DFT results

We ran DFT (LDA) on GdScO3 in its perovskite form ((111) film at 0% biaxial strain, space group Pnma) (remark: not checked against measurements; functionals give different space groups) and found that its strain energy relative to the unstrained cell is 29.3 meV per formula unit and its mean in-plane stress (positive for tension) is 3.0 GPa.